First-principles data

optB88-vdW//rev-vdW-DF2 run on the reaction Ru(acac)3(g) + 9/2 N2H4(g) → Ru(s) + 9 HCN(g) + 6 CO(g) + 15 H2(g), acac: acetylacetonate (remark: this method missed its lab check, putting depositions too far uphill) finished: ZPE-uncorrected reaction energy (electronic energies only) = 18.77 eV, reaction free energy ΔG(T = 200 °C, pi = 1 bar for each gas) = -2.06 eV, reaction free energy ΔG(T = 300 °C, pi = 1 bar for each gas) = -5.51 eV, reaction free energy ΔG(T = 400 °C, pi = 1 bar for each gas) = -8.98 eV
r2SCAN+rVV10//rev-vdW-DF2 run on reaction MoOCl3(g) + 3/2 HCHO(g) → Mo(s) + CO2(g) + 1/2 CO(g) + 3 HCl(g) (remark: this method missed its lab check, putting depositions too far uphill) finished: ZPE-uncorrected reaction energy (electronic energies only) = 0.42 eV, reaction free energy ΔG(T = 200 °C, pi = 1 bar for each gas) = -0.73 eV, reaction free energy ΔG(T = 300 °C, pi = 1 bar for each gas) = -0.93 eV, reaction free energy ΔG(T = 400 °C, pi = 1 bar for each gas) = -1.13 eV